Task: estimate the DFT-PBEsol result for NaH (Fm-3m).
Answer: theoretical minimum direct band gap 4.516 eV

Task: estimate the WC result for CuAlC<sub>2</sub>O<sub>6</sub> (R-3) (+1.5% (0001) biaxial strain, out-of-plane dimension fixed).
Answer: theoretical minimum direct band gap 1.362 eV

When GaN (P63mc) is measured, the band gap is 3.36 eV (bulk).
Q: What does DFT-PBE give for wurtzite GaN (P63mc)?
A: The theoretical minimum direct band gap is 1.971 eV.

Measurements on unstrained SnSe2 (CdI2 type, P-3m1) find a smallest direct gap of 1.97 eV (single crystal, 77 K, allowed direct transitions, optical absorption edge).
Task: estimate the GW (G0W0 from PBE) result for 1T-SnSe<sub>2</sub> (P-3m1) (+1.5% [1-100] uniaxial strain, lateral dimensions fixed).
Answer: theoretical minimum direct band gap 1.179 eV

Q: What does GW (G0W0 from PBE) give for In2SeS (P-6m2)?
A: The theoretical minimum direct band gap is 1.096 eV.

Task: estimate the GW (G0W0 from PBE) result for ordered Cd<sub>0.5</sub>Zn<sub>0.5</sub>S (P3m1).
Answer: theoretical minimum direct band gap 2.421 eV

Q: What does HSE06@PBE give for Pb<sub>3</sub>SnO<sub>4</sub> (Pm)?
A: The theoretical minimum direct band gap is 2.464 eV.

Q: What does PBE+U give for ordered Cd<sub>0.75</sub>Zn<sub>0.25</sub>Se<sub>0.5</sub>Te<sub>0.5</sub> (P3m1) (uniaxial [0001] strain of -1.5%) (remark: doubtful: the gap is so narrow that the bands may be crossed or inverted)?
A: The theoretical minimum direct band gap is 0.108 eV.

Task: estimate the HSE06@PBE result for CaSrZr2O6 (P4/mmm).
Answer: theoretical minimum direct band gap 5.617 eV

Q: What does DFT-PBEsol give for LaYO<sub>3</sub> (P3m1) (uniaxial [1-100] strain of -1.2%)?
A: The theoretical minimum direct band gap is 4.329 eV.

Task: estimate the GW (G0W0 from PBE) result for HfSnO<sub>4</sub> (Cmmm).
Answer: theoretical minimum direct band gap 3.691 eV

Q: What does GW (G0W0 from PBE) give for Sc2InGaN4 (Pmmm)?
A: The theoretical minimum direct band gap is 0.778 eV.

Q: What does HSE06@PBE give for SnGe<sub>6</sub>SeTe<sub>6</sub> (Cm) (uniaxial [100] strain of +4.5%)?
A: The theoretical minimum direct band gap is 0.734 eV.

Task: estimate the optB86b-vdW result for ZrSn<sub>3</sub>S<sub>4</sub>Se<sub>4</sub> (P3m1) (+2.4% (0001) biaxial strain, out-of-plane dimension fixed).
Answer: theoretical minimum direct band gap 0.679 eV

Q: What does DFT (r2SCAN) give for In<sub>2</sub>GaAl<sub>3</sub>As<sub>6</sub> (P3m1)?
A: The theoretical minimum direct band gap is 0.830 eV.

Task: estimate the PBE0 result for ScCu<sub>2</sub>InO<sub>4</sub> (C2/m) (under biaxial strain of +1% in the (010) plane).
Answer: theoretical minimum direct band gap 3.396 eV